According to r2SCAN, the vacancy-Zn pair (V$_{\mathrm{As}}$–Zn$_{\mathrm{Ga}}$) in CuAu-type In$_{0.5}$Ga$_{0.5}$As (In and Ga in alternate (001) planes (the real alloy is mostly random), charge 0, atom: Zn with 3 As at 2.39 to 2.40 Å, part of the defect) (remark: the vacancy's electrons may be shared out unevenly) has a ground-state Bader charge of Zn of 0.54 e.
According to r2SCAN on r2SCAN+rVV10 geometries, a surface Zn atom (bonded to 3 O, and to C of the adsorbate; 1.1 Å below the adsorbate-free surface's top heavy atom) beside intact adsorbed CO on hydroxylated wurtzite ZnO(0001), with 5.6 bridging OH per nm² (coverage 0.92 per nm²) (remark: the slab has an unscreened polarization field; a bond of the surface opens) has a Bader charge on Zn in the ground state of 1.11 e and a final-state Bader charge of Zn, including the core-hole charge of 1.64 e.